Simulation summary

- clean β-Ga2O3(010), ordered monolayer of the phosphonic acid C8H19O3P (R-PO(OH)2 → RPO3H* + H*, R = octyl, H* on a surface anion), 1.46 molecules per nm², 1 per cell: rev-vdW-DF2 (remark: this kind of calculation missed its lab check; such changes were mostly too negative; protons moved, so the layer isn't quite the equation's product) vacuum level shift ΔE_vac on coating, excluding band bending -0.68 eV
- α-cristobalite SiO2(101) with 4.9 single silanols per nm², C atom (in C5CrO5; bonded to O and Cr; C-O 1.15 Å, C-Cr 1.89 Å; one of 4 alike) of the adsorbed product of the step Cr(CO)6 → Cr(CO)5* + CO, coverage 0.61 per nm²: r²SCAN ΔSCF on r²SCAN+rVV10 geometries (remark: not checked against measurements; the product may have lower forms) initial-state C 1s core-level shift vs. C bonded to O and Cr in gas-phase Cr(CO)6 -0.49 eV
- gaseous GaMe(dmae), name: (2-dimethylaminoethoxo)(methyl)gallium: binary-encounter-Bethe (BEB) theory on G0W0 levels//ωB97X-D3(BJ) (remark: not checked against measurements) total ionisation cross section σ_ion for 8 eV electrons 0.292 Å², total ionisation cross section σ_ion for 10 eV electrons 0.756 Å², total ionisation cross section σ_ion for 12 eV electrons 1.66 Å², total ionisation cross section σ_ion for 15 eV electrons 3.63 Å², total ionisation cross section σ_ion for 20 eV electrons 8.22 Å², total ionisation cross section σ_ion for 30 eV electrons 15.0 Å²
- Pt(acac)2(g) + Cl(g) → Pt(CH3C(O)CHC(CH2)O)(acac)(g) + HCl(g), acac: acetylacetonate: transition-state theory with Eckart tunneling on ωB97M-V//ωB97X-D3(BJ) (remark: not checked against measurements) log₁₀ of the second-order rate constant (cm³ molecule⁻¹ s⁻¹) in the infinite-pressure limit at 100 °C -10.8, log₁₀ of the second-order rate constant (cm³ molecule⁻¹ s⁻¹) in the infinite-pressure limit at 200 °C -10.9, log₁₀ of the second-order rate constant (cm³ molecule⁻¹ s⁻¹) in the infinite-pressure limit at 300 °C -10.9, log₁₀ of the second-order rate constant (cm³ molecule⁻¹ s⁻¹) in the infinite-pressure limit at 400 °C -10.9
- SiF3N(CH3)2(ads) → SiF2N(CH3)2(ads) + F(ads) on C54-TiSi2(131) (Si/Ti termination, a < b < c): harmonic transition-state theory on rev-vdW-DF2 (remark: this method missed its lab check on barriers; DFT didn't follow the whole path) decadic logarithm of the forward rate coefficient in s⁻¹ at 200 °C 10.0, decadic logarithm of the forward rate coefficient in s⁻¹ at 300 °C 10.4, decadic logarithm of the forward rate coefficient in s⁻¹ at 400 °C 10.7, log10 of the reverse rate constant in s⁻¹ at 300 °C, per site at unit coverages -2.9, log10 of the reactive sticking probability at 300 °C 0.0
- a single N adatom on bare RuO2(110): transition-state theory on RPBE with rev-vdW-DF2's prefactor (remark: the same calculation in r2SCAN+rVV10 missed its lab check on barriers; the adatom is metastable, as it's lower once it enters or rearranges the surface; the slab's magnetism may be an artefact; the prefactor is assumed, and may be tenfold off) adatom hop rate per path along the easy diffusion direction at 25 °C 2.6e-12 s⁻¹, adatom hop rate per path along the easy diffusion direction at 100 °C 1.9e-07 s⁻¹, adatom hop rate per path along the easy diffusion direction at 250 °C 0.069 s⁻¹, adatom hop rate per path along the easy diffusion direction at 400 °C 83 s⁻¹
- gas-phase protolysis NiCp2 + CH3C(O)OH → Ni(CH3C(O)O)Cp + CpH: PW6B95-D3(BJ)//ωB97X-D3(BJ) (remark: the same calculation in ωB97M-V missed its lab check on transition metals' reaction enthalpies) heat of reaction ΔH at 298 K 34.9 kJ mol⁻¹
- RuAl (Pm-3m), vacancy-mediated migration of iridium, on Ru's site, paired with a vacancy of Ru: DFT-r2SCAN (remark: not checked against measurements) binding energy of the solute–vacancy pair (positive values mean binding) 0.04 eV
- a-InGaO (In:Ga = 3:1), O atom (bonded to 2 In and 1 Ga at 1.84 to 2.14 Å), defect-free, quenched sample 8: HSE06 on r²SCAN geometries (remark: such values missed their lab check; a learned potential made the glass) nuclear quadrupole coupling constant C_Q of ¹⁷O 6.46 MHz
- cubic Y2O3 (Ia-3), tin substituting for yttrium (SnY), on the Y site with 6 O neighbours at a mean 2.28 Å, net spin 0 μB at charge -1 and 1 μB at charge -2: DFT-r2SCAN (remark: one charge is never the lowest (negative U); the host also self-traps holes; such energies were too low in their lab check) classical (Franck-Condon) emission energy for radiative hole capture at charge -2 3.27 eV
- out-diffusion of fluorine at the (111) face of iridium, 1.7 F atoms/nm², from its most stable site 2.15 to 4.3 Å deep to that on the surface: r²SCAN+rVV10 on rescaled rev-vdW-DF2 geometries (remark: not checked against measurements; the saddle leads to a state with a displaced host atom; not the effective barrier, as the route passes a lower minimum that would trap the atom) transition-state energy relative to the initial state, excluding zero-point energy 0.38 eV
- second transition state in the aqueous oxidation of the Si-Si bond of SiH3-SiH3 (a cluster model of silicon) by H2O2 with HCl, 3 further explicit waters, etchant at 1 mol/L, its parts already together, multistep oxidation; at this point: Si-O forms, Si-Si breaks and O-O breaks: B3LYP-D4/C-PCM length of the Si–Si bond to the leaving group 2.397 Å, imaginary frequency magnitude 233 1/cm
- reaction of Ga(C2H5)3 with CH3SH to form Ga(C2H5)2(CH3S) and C2H6 in the gas phase: CCSD(T)//ωB97X-D3(BJ) heat of reaction ΔH at 298 K -115.4 kJ mol⁻¹
- TiTaN2 (I4_1/amd), vacancy-mediated platinum diffusion on the nitrogen sublattice, an ordered alloy: DFT-r2SCAN QTAIM charge of Pt in the ground-state configuration -1.66 e, magnetic moment of Pt in the lowest-energy state 0 μ_B, ground-state relaxation volume 14.5 Å3, shortest Pt-Ti distance in the lowest-energy state 2.30 Å, shortest Pt-Ta distance in the lowest-energy state 2.47 Å, shortest Pt-N distance in the lowest-energy state 2.92 Å
- the aqueous cleavage of the Hf-N bond of Hf(NH2)3-NHHf(NH2)3 (a cluster model of a nitrogen-rich nitride of Hf) by F⁻, 3 further explicit waters, etchant at 1 mol/L, a path on which the metal first binds the new group: LC-ωPBE-D3(BJ)/SMD//B3LYP-D4 (remark: this method missed its lab check; another path, with a much lower barrier, may be taken instead; the metal has fewer neighbors than in many solids, so may react far more easily than its film; the metal may hold too few waters; ωB97M-V's barriers on metals are below measured ones; forms with a further bridge, which can be much lower, were left out) free energy of activation ΔG_act (25 °C, max. rise from reactants or any prior minimum) 57.2 kJ mol⁻¹, lg(k/s⁻¹) per bond from Eyring theory at 25 °C and c(etchant) = 1 mol/L 2.8
- amorphous multicomponent oxide with In, Ga and Zn cations in a mole ratio of 2:1:2, H atom (neighbours Ga at 1.52 Å (which has 3 O), In at 2.15 Å (5 O); nearest O at 2.23 and 2.49 Å) at an O vacancy with one H 3.5 Å away (charge -1; as H on metal; the missing O was bonded to 1 In, 1 Ga and 1 Zn; the metals nearest to the vacant site are Zn at 1.7 Å, In at 1.9 Å, In at 2.4 Å, Zn at 3.3 Å and In at 3.4 Å): HSE06 on r²SCAN geometries (remark: such values missed their lab check, which had only other elements; a learned potential made the glass; it may ionize in a larger cell; metals trap two of the electrons, and in HSE06 such forms are almost never as stable as charge +1) nuclear quadrupole coupling constant C_Q of ²H 0.102 MHz, quadrupole asymmetry parameter η 0.13
- tetragonal (P42/nmc) HfO2 co-doped with 3.12 at.% Ba and 6.25 at.% Ta (cation basis), stress-free, one quasi-random Hf29Ta2BaO64 cell: DFT (LDA) (remark: not checked against measurements; the tetragonal cell is distorted, and is tetragonal only on average) ε_∞ (mean) 5.26
- clean NiSi(010) (Pnma setting, b the shortest axis), C atom (bonded to 3 H and N; one of 4 alike) of intact adsorbed Hf(NEtMe)4, coverage 0.44 per nm²: r²SCAN on r²SCAN+rVV10 geometries (remark: the thin slab distorts; the surface is metastable, as it has a lower form) net Bader charge of the carbon atom in the ground state 0.36 e, initial-state C 1s CLS range over like atoms (max − min) 0.30 eV
- monoclinic HfO2, nitrogen substituting for oxygen next to tin substituting for hafnium (NO–SnHf), charge +1, on the O site with 3 Hf at 2.04 to 2.14 Å: DFT-r2SCAN Bader effective charge of an individual O atom at a distance of 2.1 Å from the defect center -0.92 e, Bader effective charge of an individual O atom at a distance of 2.2 Å from the defect center -1.29 e, Bader effective charge of an individual O atom at a distance of 2.3 Å from the defect center -1.30 e, Bader effective charge of an individual O atom at a distance of 2.4 Å from the defect center -1.33 e, Bader effective charge of an individual O atom at a distance of 2.6 Å from the defect center -1.33 e, Bader effective charge of an individual O atom at a distance of 2.7 Å from the defect center -1.34 e
- organosilicate glass (SiCOH) with CH3/Si = 1 (Si22C22O33H66 model), reaction Si-O + CH3OH → Si-OCH3 + H-O of one molecule with one Si-O bond, at one 1.63 Å bond picked for a low transition state, with the attacked Si bonded to 3 O and 1 C, and the leaving O to 2 Si at an angle of 132° to the bond, before the molecule comes: r²SCAN+rVV10 (remark: the glass is a bond-switching model) atoms-in-molecules (AIM) charge on the Si undergoing attack 3.16 e, atoms-in-molecules (AIM) net charge of the leaving oxygen -1.64 e
- Nb4N3 (I4/mmm), O(i) diffusion, at rest O takes a site of N and pushes that atom out, in the fastest direction, within the (001) plane: RPBE + harmonic transition-state theory on rescaled r²SCAN geometries and vibrations (remark: not checked against measurements; the lowest interstitial has a host atom off its site, which may take a high barrier to reach; in the undisturbed crystal it would dissolve less, bind to vacancies more strongly and perhaps move faster; one saddle of the network is mostly a move of host atoms, with an assumed prefactor; a lower path may have been missed; reaching this path from the most stable site may cost more) log₁₀ D (D in m²/s) at 100 °C -48.8, log₁₀ D (D in m²/s) at 400 °C -29.9, log₁₀ D (D in m²/s) at 800 °C -21.2, diffusion activation energy Q (from the slope of the Arrhenius plot at 400 °C) 3.13 eV, log₁₀ of the diffusivity prefactor in m²/s at 400 °C -6.5
- clean (0001) face of α-phase Al2O3, etch step CF3I(g) → CF3 (on 1 O) + I (on 1 Al), with the surface's O-Al and O-Al formed (CF3I breaking its C-I bond), 1.37 nm² cell: r²SCAN+rVV10 (remark: charges from the smooth valence density) overall Bader (AIM) charge on the atoms of gas-phase origin with the products adsorbed on the surface -0.26 e
- Ga3AlP4 (P-43m), Sr on Al's site, an ordered alloy: DD-RSH-CAM (remark: this method missed its lab check) ε(+1/0) − E_v 0.14 eV, E_c − ε(+1/0) 2.23 eV, ε(0/−1) − E_v 0.77 eV, E_c − ε(0/−1) 1.60 eV
- gaseous SiCl3(hmds), name: (bis(trimethylsilyl)amino)trichlorosilane: ωB97M-V//ωB97X-D3(BJ) N 2p character of the orbital vacated on vertical ionization 55 %, C 2p character of the orbital vacated on vertical ionization 27 %, Cl 3p character of the orbital vacated on vertical ionization 7 %, RMS radius of the vertically ionized orbital 2.2 Å